DFT results

According to DFT (PBEsol), a magnesium interstitial in zincblende aluminum phosphide (charge state +2) has an on-site force constant of Mg (in any direction) of 9.5 eV/Å².